Computed values

Within PBEsol on HSE06 geometries, the B-Zr pair (B(Si)–Zr(Si)) in α-quartz silica (charge 0, spin 1/2, about C1 symmetry, nucleus: Si with 4 O at 1.61 to 1.63 Å, 3.9 Å from the atom with the most spin) (remark: the isotropic part lacks core polarization) is found to have an isotropic ²⁹Si hyperfine coupling a of 1.40 MHz and an axial ²⁹Si hyperfine coupling b (A∥ = a + 2b) of -0.17 MHz.

Substitutional Sb on the Zn site (Sb(Zn)) in zinc oxide (spin magnetic moments of 0 and 1 μB in charge states +3 and +2, respectively, metastable in charge state +3) was studied in DD-r2SCAN (remark: one charge is never the lowest (negative U); such values missed their lab check), where its relaxation energy (charge +3, from the geometry of charge +2) equals 1.16 eV, its Huang Rhys factor (charge +3, from the geometry of charge +2) equals 29, its effective phonon energy (charge +3, along the +3/+2 configuration coordinate) equals 36 meV and its effective phonon energy (charge +2, along the +3/+2 configuration coordinate) equals 31 meV.

Within GGA-PBEsol, the band of the antisymmetric C-H stretch of CH3 bonded to O (mixed with the symmetric C-H stretch of CH3 bonded to C; 2 modes per cell) at the reacting site after the step Si-H* + Hf(MeCp)2Me(OMe) → Si-Hf(MeCp)2(OMe)* + CH4 on H-passivated Si(100)-2×1 surface made up of H–Si–Si–H dimers (simulation cell of 1.2 nm²) (remark: not checked against measurements; the product may have lower forms) is found to have an infrared intensity (per cell, field normal to the surface) of 9.9 km/mol.

Within r2SCAN+rVV10//rev-vdW-DF2, the reaction CH3C(O)2CHC(CH3)O* → CH3C(O)2CHC(CH2)O* + H* on Rh(100) (remark: the same calculation in rev-vdW-DF2 missed its lab check) is found to have an activation barrier from the adsorbed reactant of 0.14 eV.

Within HISS, a regular Si-Si bond with added H near the interface of SiO2 on relaxed Si0.5Ge0.5(001) (d_int = 0.7 Å (in Si0.5Ge0.5, from interface #2)) (remark: one site in one model; not checked against measurements) is found to have a binding energy (positive if bound) relative to a free H atom (charge 0 before and after) of 1.22 eV, a binding energy (positive if bound) relative to a free H atom (Fermi level at the VBM of Si0.5Ge0.5) of 1.89 eV and a binding energy (positive if bound) relative to a free H atom (Fermi level at mid-gap of Si0.5Ge0.5) of 1.30 eV.

Within LAK on r2SCAN geometries, a Zn atom (bonded to 4 O; 2.28 Å from the defect) at an O vacancy with one H 2.7 Å away (charge -1; as H on metal; the missing O was bonded to 3 In and 1 Zn; the metals nearest to the vacant site are In at 1.5 Å, In at 2.1 Å, Zn at 2.2 Å, In at 2.4 Å and In at 3.7 Å) in amorphous In-Zn oxide (In:Zn = 2:1) (remark: such values missed their lab check; a learned potential made the glass; it may ionize in a larger cell; metals trap two of the electrons, and in HSE06 such forms are almost never as stable as charge +1; the sign means little, as η is near 1) is found to have a quadrupole coupling C_Q of ⁶⁷Zn of 14.0 MHz.

The B-vacancy pair (B(Si)–V(C)) in 4H-silicon carbide [P63mc] (4H polytype, charge 0, Cs symmetry, local vibrational mode: the 2nd highest of 2, mostly of atoms other than the defect's B, in a phonon gap) was studied in RPBE at r2SCAN's lattice (remark: its lab check passed, but had no case like this), where its harmonic wavenumber equals 701 cm-1.

Within LDA, cubic zinc-blende AlN with 8.33% of the cations substituted by Fe (no applied stress, one SQS realization with cell contents Al44Fe4N48) (remark: the same calculation in HSE06 missed its lab check) is found to have a computed band gap (counting any defect levels) of 0.28 eV.

Within HSE06, the B-Li pair (B(Mg)–Li(Mg)) in magnesium oxide (charge -1, spin 1/2, about Cs symmetry, nucleus: Li with 6 O at 2.06 to 2.18 Å and 1 B at 2.50 Å, part of the defect, 2.5 Å from the atom with the most spin) is found to have an isotropic ⁷Li hyperfine coupling a of 3.10 MHz, an axial ⁷Li hyperfine coupling b (A∥ = a + 2b) of 0.87 MHz, a quadrupole coupling eQVzz/h of ⁷Li of 0.02 MHz and a net spin on the atom (in its Voronoi cell) of 0.004 electrons.

Within r²SCAN, an O atom (bonded to 4 In at 2.10 to 2.27 Å) in In2O3 in the amorphous phase (no defects, quench #5) (remark: such values missed their lab check; a learned potential made the glass) is found to have a quadrupole coupling C_Q of ¹⁷O of 2.83 MHz and a field-gradient asymmetry η of 0.47.

the association complex formed by HfHI3 and AlH3 in the gas phase before they exchange ligands to yield HfH2I2 and AlH2I (in the singlet electronic state) was studied in ωB97X-D3(BJ), where its Hf-I distance (bond that the reaction breaks) equals 2.66 Å, its Hf-I Mayer bond order (bond that the reaction breaks) equals 1.22, its Al-H distance (bond that the reaction breaks) equals 1.67 Å, its Al-H Mayer bond order (bond that the reaction breaks) equals 0.57, its Hf-H distance (bond that the reaction forms) equals 2.08 Å and its Hf-H Mayer bond order (bond that the reaction forms) equals 0.37.

Within ωB97M-V//ωB97X-D3(BJ), gaseous Sn(OH)(iPr-amd) (name: (N,N'-diisopropylacetamidinato)(hydroxo)tin) is found to have a N 2p share of the orbital emptied by vertical ionization of 85 %, a C 2p share of the orbital emptied by vertical ionization of 7 % and a root-mean-square radius of the orbital emptied by vertical ionization of 1.9 Å.

Within GGA-PBEsol, cubic cerium dioxide [Fm-3m] (fluorite structure, uniaxial tension along [100], all other stress components relaxed) (remark: past the first instability in r2SCAN) is found to have a true tensile stress (at 37.5% tensile strain) of 73.3 GPa, a true tensile stress (at 40% tensile strain) of 74.7 GPa, a true tensile stress (at 42.5% tensile strain) of 75.7 GPa, a true tensile stress (at 45% tensile strain) of 76.2 GPa, a true tensile stress (at 47.5% tensile strain) of 76.4 GPa and a true tensile stress (at 50% tensile strain) of 76.2 GPa.

Within r²SCAN, substitutional Pd on the Al site (Pd(Al)) in aluminum nitride (net spin moment: 1 μB for charge +2, 2 μB for charge +1) (remark: one charge would lose its carrier to a band; such values missed their lab check) is found to have an emission width at 0 K (electron capture at charge +2) of 0.47 eV.

Within transition-state theory on RPBE//r2SCAN+rVV10, the reaction NH3(g) + CH3* → NH2* + CH4(g) (exchange with a surface group; the molecule's H atom bonds to the surface group's C atom, and the rest of the molecule stays on the surface) at a surface B atom next to N on otherwise clean GaN(10-10) (a neighbouring N bears H, 1.32 nm² cell) (remark: not checked against measurements) is found to have a log10 of the rate of crossing the barrier in s⁻¹ (from the gas at 1 Torr, per free site, 700 °C) of -1.6, a log10 of the rate of crossing the barrier in s⁻¹ (from the gas at 1 Torr, per free site, 900 °C) of -0.8, a log10 of the rate of crossing the barrier in s⁻¹ (from the gas at 1 Torr, per free site, 1100 °C) of -0.2, a log10 of the rate constant of crossing the barrier in s⁻¹ (from the adsorbed state, 700 °C) of 4.8, a log10 of the rate constant of crossing the barrier in s⁻¹ (from the adsorbed state, 900 °C) of 6.3 and a log10 of the rate constant of crossing the barrier in s⁻¹ (from the adsorbed state, 1100 °C) of 7.4.

Substitutional Fe on the Ti site (Fe(Ti)) in rutile titanium dioxide [P42/mnm] (charge -1, spin 5/2, about D2h symmetry, nucleus: Ti with 6 O at 1.90 to 2.05 Å, 3.51 Å from the atom with the most spin, mean of 4 alike) was studied in PBEsol on HSE06 geometries, where its net spin on the atom (in its Voronoi cell) equals 0.024 electrons.